[PBE0-D3(BJ)/SMD//B3LYP-D4] aqueous Si-Ge scission with F⁻ as the etching species (SiH₃-GeH₃ cluster for SiGe), 3 extra explicit H2O, [etchant] = 1 M, associative pathway (remark: this method missed its lab check; the change with temperature is unreliable; ωB97M-V's barriers for Ge and SiGe are far above those from measured etch rates): log10 of the Eyring rate per bond in s⁻¹ (80 °C, 1 mol/L of etchant) = 0.1
[LC-ωPBE-D3(BJ)/SMD//B3LYP-D4] Ge–O scission in GeH₃-OH by H₃PO₄(aq), 3 extra explicit H2O, [etchant] = 1 M, associative pathway (remark: this method missed its lab check; the change with temperature is unreliable): log10 of the Eyring rate per bond in s⁻¹ (80 °C, 1 mol/L of etchant) = 3.5, log10 of the Eyring rate per bond in s⁻¹ (160 °C, 1 mol/L of etchant) = 3.6